Computed values

rev-vdW-DF2 run on Ba2CaIn2Sb4 in C2/m, (010) surface, 10.2 Å film (remark: doubtful) finished: electron work function = 3.8 eV
LDA run on (110)-oriented Heusler MgNi2Sb surface, slab thickness = 6.5 Å finished: electron work function = 4.4 eV
rev-vdW-DF2 run on SnTe2 in P-3m1, (10-11) surface, 9.3 Å film finished: electron work function = 4.9 eV
MS0 run on MgScPtAu in F-43m, (110) surface, 11.5 Å film finished: electron work function = 4.0 eV
mBEEF run on (10-11)-oriented Ir4Rh surface in R-3m, No. 166, slab thickness = 7.0 Å finished: electron work function = 5.4 eV
r²SCAN+rVV10 run on (110)-oriented Co2PtNi2Al5 surface in P4/mmm, No. 123, slab thickness = 8.0 Å finished: electron work function = 5.0 eV
AM05 run on TiTcCoSn in F-43m, (110) surface, 4.3 Å film finished: electron work function = 3.9 eV
MS0 run on (11-20)-oriented Co2AgAl4 surface in R-3m, No. 166, slab thickness = 5.6 Å (remark: doubtful) finished: electron work function = 4.2 eV
PBEsol run on HfZr2Ag, (110) thin film, ~9 Å thick, outermost Zr replaced by Nb finished: electron work function = 4.0 eV
rev-vdW-DF2 run on NbW4S5Se5 in Cm, No. 8, 2D form, thickness 1 layer (remark: doubtful) finished: electron work function = 5.7 eV
HISS run on (100)-oriented MnCo5Ga2 surface in I4/mmm, No. 139, slab thickness = 6.0 Å (remark: doubtful) finished: electron work function = 4.4 eV
PBEsol run on Hf3SiN, (110) thin film, slab thickness of about 10 Å, indexed in the ordered cell, Hf atoms nearest the surface replaced with Zr finished: electron work function = 3.5 eV
r2SCAN run on (10-10)-oriented Mn3Ga surface in P6_3/mmc, No. 194, slab thickness = 8.8 Å (remark: not the ground state; doubtful) finished: electron work function = 4.6 eV
MVS run on (100)-oriented SrTaIr surface in P4/nmm, No. 129, slab thickness = 11.3 Å finished: electron work function = 3.1 eV
HSE06 run on (110)-oriented ScPdNiGa surface in F-43m, No. 216, slab thickness = 4.3 Å finished: electron work function = 3.5 eV
PBEsol run on (001)-oriented Ca3Ni4In4 surface in I-43m, No. 217, slab thickness = 11.5 Å finished: electron work function = 4.2 eV